Simulation summary

HSE06 run on La3B2N4 in Immm, #71, fluorine-on-nitrogen substitution (FN), sublattice concentration 1/16 finished: density of electronic states g(E) within roughly 0.4 eV on either side of the Fermi level = 0.129 states/eV per atom